Simulation summary

Formula  Space group  Functional  Result
Ta₃V₈Au  P3m1  r2SCAN meta-GGA  formation energy -0.05 eV/atom
SrAmO4  Pbcm  r2SCAN meta-GGA  calculated band gap 0.25 eV
Cu₄AuZn₈  I4/mmm  r2SCAN meta-GGA  width of hyperbolic range 0.00 eV; mean interband ε2 from 800 to 2500 nm 60
Cs2Cu2CdBr6  C2/m  r2SCAN+rVV10  formation energy -1.15 eV/atom
BaAlRuO₆  P312  r2SCAN meta-GGA  gap slope with pressure 11.4 meV/GPa; calculated gap slope with log volume -0.94 eV; calculated least direct gap slope with log volume -1.01 eV; log moment slope with log volume 0.09; hydrostatic bulk modulus 82.4 GPa
C₆H₂ClLi₂N₉  P1  r2SCAN+rVV10  electrons per atom (filled shells, C 2p) 1.8; band centre from the valence band top (filled shells, C 2p) -6.33 eV; electrons per atom (filled shells, N 2p) 3.6; band centre from the valence band top (filled shells, N 2p) -3.83 eV; electrons per atom (filled shells, H 1s) 0.5; band centre from the valence band top (filled shells, H 1s) -7.75 eV
TbHoCF2  P3m1  r2SCAN meta-GGA  nearest neighbours (Ho–F) 2.36 Å; nearest neighbours (Tb–F) 2.39 Å; nearest neighbours (Ho–C) 2.51 Å
YNiSn  Pnma  r2SCAN meta-GGA  electrons per atom (filled shells, Y 4d) 2.1; band centre from the Fermi level (filled shells, Y 4d) -2.29 eV; electrons per atom (filled shells, Ni 3d) 8.9; band centre from the Fermi level (filled shells, Ni 3d) -1.67 eV; electrons per atom (filled shells, Sn 5s) 1.3; band centre from the Fermi level (filled shells, Sn 5s) -7.86 eV
Cu₈Al₂Si  C2/m  r2SCAN meta-GGA  interband ε2 (3 eV) 11; interband ε2 (5 eV) 7.3
PdPt15Zn4  P4/mmm  r2SCAN meta-GGA  mean Bader charge (Pd) 0.19 e; mean Bader charge (Pt) -0.23 e; mean Bader charge (Zn) 0.82 e
FrNi(SeO₄)₂  P-1  r2SCAN+U  volume 16.4 Å³/atom
LaAg₂Ga  Amm2  r2SCAN meta-GGA  states at the Fermi level 0.51 per eV per atom
CoGaAsO  P4/nmm  r2SCAN meta-GGA  resistivity times mean free path along worst axis 76.7 ×10⁻¹⁶ Ω m²
MnRh3H4  Pm-3m  r2SCAN meta-GGA  states at the Fermi level 0.24 per eV per atom
Rb₂PuTa₃O₁₂  R-3m  HSE06 hybrid DFT  calculated least direct gap 2.54 eV
LaZn₃  Cmcm  r2SCAN meta-GGA  states at the Fermi level per eV per atom of its element (La 5d) 1.59; states at the Fermi level per eV per atom of its element (La 4f) 0.16; states at the Fermi level per eV per atom of its element (Zn 3d) 0.012
KInP  C2/m  r2SCAN+rVV10 shifted to the HSE06 gap  refractive index at 589 nm (nearly perpendicular to the ab plane) 3.01; refractive index at 589 nm (along b) 3.52; refractive index at 589 nm (at 3° from a) 3.60
K₃Co₂F₇  C2  r2SCAN+U  electron density of states mass 47 m_e; effective density of conduction states at 300 K 8e+21 per cm³; distance to the next conduction band of its spin 0.00 eV; hole mass 27 m_e; hole density of states mass 24 m_e; effective density of valence states at 300 K 2.9e+21 per cm³
CuTeF₆  P-1  HSE06 hybrid DFT  sizes of the largest moments within atomic spheres (Cu) 0.83 μB
LiTlPo  P4/nmm  r2SCAN+rVV10  mean Bader charge (Li) 0.88 e; mean Bader charge (Tl) 0.33 e; mean Bader charge (Po) -1.20 e
CsMnScSe₃  Cmcm  r2SCAN+rVV10  calculated band gap 1.74 eV
NaLi₂Tl₃Br₆  C2/m  r2SCAN+rVV10  quadrupole coupling size (Li) 0.034 MHz; highest NQR line (Li) 0.018 MHz
Ca₅As₄P₄  C2/m  r2SCAN meta-GGA  distance to the next valence band 0.24 eV
NaHg2F8  C2/m  r2SCAN+rVV10  nearest neighbours (Hg–F) 1.96 Å; nearest neighbours (Na–F) 2.18 Å
BaCuBi₂  Cmcm  r2SCAN+rVV10  states at Fermi level with spin-orbit coupling 0.36 per eV per atom
Na₂Rh₂GeSe₆  C2/m  r2SCAN meta-GGA  distance to the next valence band 0.00 eV
CeCoOSe₂  C2/m  r2SCAN meta-GGA  formation energy -1.79 eV/atom
MoGe  P2₁3  r2SCAN meta-GGA  states at the Fermi level per eV per atom of its element (Mo 4d) 1.18; states at the Fermi level per eV per atom of its element (Ge 4s) 0.025; states at the Fermi level per eV per atom of its element (Ge 4p) 0.10
Zr₅Pt  P4/mmm  r2SCAN meta-GGA  reflectance (450 nm) 55 %; reflectance (550 nm) 59 %; reflectance (633 nm) 61 %; reflectance (650 nm) 61 %
Mg₂ZrSnO₆  R3  r2SCAN meta-GGA  elastic constant (C11) 307 GPa; elastic constant (C12) 124 GPa; elastic constant (C13) 102 GPa; elastic constant (C33) 269 GPa; elastic constant (C44) 99.2 GPa; elastic constant (C14) 3.7 GPa
AgCu₃Ni₄O₁₂  Im-3  HSE06 hybrid DFT  calculated gap of one spin 2.11 eV
TaMnNi₆  P4/mmm  r2SCAN meta-GGA  bulk modulus 210 GPa